Computed values

According to HSE06, Hf₃ZrC₃N in Amm2, orthorhombic has a calculated bandgap of 0.00 eV.
According to HSE06, Ni₈Bi₂P in Immm, orthorhombic has a calculated bandgap of 0.00 eV.
At the HSE06+D3(BJ) level, CAl₄Br₆O in R3m, rhombohedral (keeping the CAl₄Cl₆O lattice) shows a calculated bandgap of 2.80 eV.
According to r2SCAN, CrRu3 in Pm-3m (on the lattice of CrCo3) has a calculated bandgap of 0.00 eV.
According to r2SCAN0, orthorhombic Cu₂ZnSiS₄ (uniaxially strained by +1.5% along [010]) has a calculated bandgap of 3.71 eV. When unstrained Cu2ZnSiS4 (orthorhombic, wurtzite-derived, Pmn21) is measured, the band gap is 3.25 eV.
At the HSE06 level, Mg₄PdZn₂ in R-3m, rhombohedral (keeping the Mg₄PdAu₂ lattice) shows a calculated bandgap of 0.00 eV.
According to SCAN, RuRhNi3Al5 in P4mm has a calculated bandgap of 0.00 eV.
At the HSE06 level, Mg₂Cu₄SiGeS₆Se₂ in Cm, monoclinic (at a pressure of 15 GPa) shows a calculated bandgap of 2.10 eV.